DFT results

* zircon-type ScAsO4: HSE06 hybrid DFT HSE06 maximum zone-center phonon frequency without the non-analytical term correction 930 1/cm, band strength A of the most intense infrared absorption with the HSE06 hybrid functional 1726 km/mol per formula unit, volume-normalized sum of all IR mode intensities calculated with HSE06 70.55 km/mol per Å³, HSE06 intensity of the strongest IR band as a share of the total IR intensity 35 %, wavenumber of the most intense infrared band calculated with HSE06 807 1/cm
* B2 AlIr: r²SCAN, Reuss's bound at 300 K bulk modulus in the Reuss approximation at T = 300 K from the r2SCAN meta-GGA 242.2 GPa